Calculated properties

## ligand-exchange equilibrium [Hf(H3SiO4)(OH)3(H2O)2] + H4SiO4 ⇌ [Hf(H3SiO4)2(OH)2(H2O)2] + H2O in water, ligand, in any protonation state: silicate
ωB97M-V/C-PCM//B3LYP-D4 with no outer waters results
remark: not checked against measurements, and ωB97M-V/SMD's mean absolute error on binding constants is 8.1 log units
log K value for the reaction at 25 °C: 4.4

## zinc-blende GaAs (space group F-43m), N on As's site next to Si on Ga's site, charge -1, atom: Ga with 1 N at 1.96 Å and 3 As at 2.44 to 2.54 Å, 2.0 Å from the defect
HSE06 ΔSCF on r2SCAN geometries results
remark: such values missed their lab check, which had only other elements; one k-point can split like atoms by about 0.3 eV
Ga 2p BE shift vs. pristine crystal: -0.10 eV

## Si, Al-S pair (Al_{Si}–S_{Si}), charge 0, spin 1/2, about Cs symmetry, nucleus: Al with 3 Si at 2.41 to 2.42 Å and 1 S at 2.43 Å, part of the defect, 4.07 Å from the atom with the most spin
HSE06 results
remark: the isotropic part lacks core polarization
smallest-magnitude principal value of the ²⁷Al hyperfine tensor: -0.56 MHz
intermediate-magnitude principal value of the ²⁷Al hyperfine tensor: -0.84 MHz
aluminum-27 A-tensor principal value with the largest magnitude: 2.35 MHz

## gas-phase dissociative electron attachment e⁻ + SnCl2(NMe3) → SnCl(NMe3)⁻ (as loosely held pieces) + Cl
B2GP-PLYP-D3(BJ)//ωB97X-D3(BJ) results
remark: not checked against measurements
thermodynamic threshold (T = 0 K): 3.64 eV

## ZnGaInO4 (space group P2/m, no. 10), Al-vacancy pair (Al_{Zn}–v_{O}), with its cations ordered, on the O site with 2 Ga + 2 Zn neighbours at a mean 2.03 Å, net spin 1 μB at charge +2 and 0 μB at charge +1, in a metastable form at charge +2
HSE06 results
remark: one charge is never the lowest (negative U); the pair isn't bound at some charges
(+2/+1) CTL above the VBM: 1.58 eV
(+2/+1) CTL below the CBM: 1.44 eV

## pyridine adsorbed on chlorinated rutile TiO2(110), with 2.6 terminal Cl and 2.6 bridging Cl per nm², coverage 0.87 per nm², intact
rev-vdW-DF2//r2SCAN+rVV10 results
remark: not checked against measurements; depends on the slab's thickness
Ead (negative values indicate attraction to the surface): -1.37 eV

## OH-terminated amorphous Al2O3 (7.2 OH nm⁻²), ethanol adsorbed, 1.11 nm² cell
r2SCAN+rVV10 results
remark: one patch of a glass that a learned potential made; the slab has a lower form
change in the cell's dipole moment on adsorption (positive if its positive end points outward): 0.43 e Å
zero-point vibrational energy correction to E_ads: 0.07 eV
molar entropy of adsorption (harmonic) at 250 °C and 1 bar: -171 J/(mol K)

## reaction C2H6* → 2 CH3* on Si/Ti-terminated C54-TiSi2(131) (axes a < b < c)
rev-vdW-DF2 results
remark: this method missed its lab check
activation energy from the adsorbed reactant: 2.15 eV
transition-state energy referenced to the vapor-phase reactant: 1.56 eV

## gaseous MoO2Me, name: methyldioxomolybdenum
B2GP-PLYP-D3(BJ)//ωB97X-D3(BJ) results
remark: not checked against measurements
first vertical ionization energy: 8.50 eV
adiabatic ionization energy: 8.30 eV
vertical EA: 1.38 eV

## amorphous InZnO_x (In/Zn = 1/3), In atom (with a share of the trapped electrons; neighbours O at 2.17, 2.22, 2.26 and 2.49 Å; nearest metal Zn at 3.07 Å; 3.99 Å from the defect) at interstitial H (charge -1; as a hydroxyl; nearest metals Zn at 2.2 Å, In at 2.4 Å, Zn at 2.5 Å, In at 2.6 Å and Zn at 2.6 Å)
r2SCAN ΔSCF results
remark: not checked against measurements; a learned potential made the glass; it may ionize in a larger cell; metals trap two of the electrons, and in HSE06 such forms are almost never as stable as charge +1; includes a lasting rearrangement of the glass; without the cell's charged background, about 0.2 eV higher per unit of positive charge
core-electron binding energy shift ΔCEBE of In 3d from the In mean in the defect-free film: -0.66 eV

## regular In–O bond near the interface between amorphous InGaZnO4 and amorphous Al2O3 on top of it, 2.0 Å into the amorphous InGaZnO4 from interface 1, total charge 0, reaction: among the atoms of In-O + HF, a step that breaks In-O, In-O, In-O, In-O, Zn-O, O-Al and O-H and forms In-O, In-O, In-F, In-O, O-Al, O-Al and O-H
r2SCAN results
remark: one path at one site in one model; a more direct path may be much lower; not checked against measurements
forward reaction barrier: 0.79 eV
reverse energy barrier: 1.33 eV

## gas-phase dissociative electron attachment e⁻ + CrO2H(OiPr) → CrO2H + OiPr⁻
PBE0-D3(BJ)//ωB97X-D3(BJ) results
remark: not checked against measurements; the double hybrid and the other functionals disagree
thermodynamic threshold (T = 0 K): 1.90 eV

## I–Br bond in gas-phase IBr
ωB97M-V//ωB97X-D3(BJ) results
remark: not checked against measurements
BDE at 0 K: 1.60 eV

## a-InGaZnO (In:Ga:Zn = 1:3:2), Zn atom (bonded to 4 O; 3.88 Å from the defect) at an O vacancy holding one H (charge -1; as H on metal; the missing O was bonded to 1 In, 1 Ga and 2 Zn; nearest metals Zn at 1.4 Å, Ga at 1.6 Å, Zn at 2.3 Å, In at 2.4 Å and Ga at 3.4 Å)
r2SCAN results
remark: not checked against measurements; a learned potential made the glass; it may ionize in a larger cell; metals trap two of the electrons, and in HSE06 such forms are almost never as stable as charge +1; without the cell's charged background, about 0.2 eV higher per unit of positive charge; with the core hole its sign may differ
Zn 1s binding energy shift in the initial-state approximation, relative to the Zn mean in the pristine film: -0.14 eV
ΔEB(Zn 1s, initial state) with respect to the same site in the defect-free cell: 0.09 eV

## dissociation of adsorbed SiF4 into adsorbed SiF3 and an adsorbed F atom on Si-terminated MnP-type RhSi(011) (axes b < a < c)
RPBE//rev-vdW-DF2 results
remark: not checked against measurements
reaction energy at infinite separation of the adsorbed species: -0.69 eV

## a-InGaZnO (In:Ga:Zn = 4:1:1), Ga atom (bonded to 5 O; 3.77 Å from the defect) at an O vacancy holding one H (charge -1; as H on metal; the missing O was bonded to 4 In; nearest metals Ga at 1.7 Å, In at 1.7 Å, In at 1.8 Å, In at 3.2 Å and Zn at 3.6 Å)
r2SCAN results
remark: not checked against measurements; a learned potential made the glass; it may ionize in a larger cell; metals trap two of the electrons, and in HSE06 such forms are almost never as stable as charge +1; without the cell's charged background, about 0.2 eV higher per unit of positive charge; with the core hole its sign may differ
Ga 1s binding energy shift in the initial-state approximation, relative to the Ga mean in the pristine film: -0.02 eV
ΔEB(Ga 1s, initial state) with respect to the same site in the defect-free cell: 0.07 eV

## decomposition of adsorbed Mo(HBr)(NH2)Br2 to adsorbed Mo(NH2)Br2 and HBr over the Mo/N-terminated (001) surface of β-Mo2N
harmonic transition-state theory on rev-vdW-DF2 results
remark: this method missed its lab check on barriers
200 °C forward rate constant, log10(k/s⁻¹): 8.5
300 °C forward rate constant, log10(k/s⁻¹): 9.3
400 °C forward rate constant, log10(k/s⁻¹): 9.9
300 °C reverse rate constant per site at unit coverages, log10(k/s⁻¹): 8.2

## amorphous In-Ga-Zn oxide (In:Ga:Zn = 5:1:6), O atom (bonded to 1 In and 2 Zn; 1.72 Å from the defect) at interstitial H (charge +1; as a hydroxyl; nearest metals In at 2.5 Å, In at 2.7 Å, In at 2.7 Å, Zn at 2.8 Å and Zn at 3.0 Å)
r2SCAN results
remark: such values missed their lab check; a learned potential made the glass
C_Q(¹⁷O): 4.40 MHz
quadrupolar asymmetry parameter ηQ: 0.68

## structural model 2 of SiO2 on (001)-oriented Si, O atom (bonded to 2 Si at 1.66 to 1.69 Å with an angle of 137°; 1.7 Å from the defect's centre; 1.3 Å into the Si from the interface) at a Si dangling bond (backed by two O and one Si) (charge +1; at the interface) in a stack
r2SCAN ΔSCF on HSE06 geometries results
remark: atoms' shifts narrowly missed their lab check; one small model of the interface; the defect has rebonded away from its first site; includes this model's interface dipole
ΔEB(O 1s) referenced to the average line position inside the a-SiO2 layer without the defect: -0.92 eV

## amorphous In-Ga oxide (In:Ga = 1:1), interstitial H (charge 0; as a hydroxyl; nearest metals Ga at 2.4 Å, Ga at 2.6 Å, In at 2.7 Å, In at 2.8 Å and Ga at 2.8 Å)
LAK on r2SCAN geometries results
remark: not checked against measurements; a learned potential made the glass; this form is never the stable one in HSE06
RMS field spread σB of the whole In, Ga and H EPR hyperfine pattern about its center of gravity: 497.6 mT
square root of the second central moment of the full EPR spectrum due to In, Ga and H hyperfine interactions without the nucleus contributing most: 33.3 mT
participation ratio (PR) of the spin density as a fraction of a roughly 180-atom cell: 0.029

## 3C-SiC, vacancy-vacancy pair (v_{C}–v_{Si}), 3C polytype, charge 0, spin 1, about C3v symmetry, nucleus: Si with 4 C at 1.88 to 1.89 Å, 4.67 Å from the atom with the most spin, mean of 6 alike
HSE06 results
remark: the isotropic part lacks core polarization
eigenvalue of A(²⁹Si) closest to zero: -1.28 MHz
²⁹Si hyperfine parameter A2 (principal values ordered by magnitude): -1.35 MHz
largest-magnitude principal value of the ²⁹Si hyperfine tensor: -2.66 MHz

## monoclinic ZrO2 (space group P21/c), interstitial N, charge 0, spin 1/2, about C1 symmetry, nucleus: O with 1 N at 1.38 Å and 3 Zr at 2.18 to 2.35 Å, 1.38 Å from the atom with the most spin
HSE06 results
remark: this charge is never the stable one
net p-electron spin within the atom's projector augmented-wave sphere: 0.165 electrons

## RuAl (space group Pm-3m), in tension along [211], other stresses relaxed
PBEsol results
remark: not checked against measurements; in r2SCAN an instability sets in before the peak
engineering strain corresponding to the ideal tensile strength: 20 %

## perovskite CaTiO3, (001) film clamped to the lattice of SrMoO3, space group Pmn21
r2SCAN+rVV10 results
remark: not checked against measurements
strain-induced energy change ΔE from the zero-stress state: 140.8 meV per formula unit
½(σ11 + σ22) in the film plane (positive when tensile): 8.5 GPa
biaxial misfit strain (+ tensile, − compressive): 4.00 %